HSE06 ΔSCF on r2SCAN geometries predicts that a vacancy of W in 2H-WS2 [P63/mmc] (2H polytype, at the measured lattice, charge 0, atom: S with 2 W at 2.34 to 2.39 Å, 2.4 Å from the defect) (remark: such values missed their lab check, which had only other elements) has a ΔBE(S 2p) vs. defect-free bulk of -1.16 eV.